DFT results

compound	space group	system	theory	remark	result
monoclinic ZrO$_2$	No. 14	Sb$_{\mathrm{Zr}}$ defect, net magnetization 1 μB (q = 0), 0 μB (q = -1)	HISS + one-dimensional multiphonon theory with HSE06 coupling	one charge is never the lowest (negative U); the host also self-traps holes; other routes probably dominate; such values missed their lab check badly, and real capture can be far faster	σ$_p$ (direct multiphonon, 300 K, q = -1) 1.1e-24 cm²
wurtzite GaN	No. 186	(F$_{\mathrm{N}}$ + Mn$_{\mathrm{Ga}}$) complex, +2 charge state, spin-2, near-Cs symmetry	PBEsol on HSE06 geometries	-	integrated spin density summed over all F sites 0.07 electrons; integrated spin density summed over all Ga sites 0.13 electrons; integrated spin density summed over all Mn sites 3.60 electrons; integrated spin density summed over all N sites 0.20 electrons